Computed values

At the PBEsol level, the (110) surface of TiRuCoAl (space group F-43m) (4.2 Å film) (remark: doubtful) shows an electronic density of states near the Fermi level (within about 0.2 eV) of 0.846 states/eV per atom.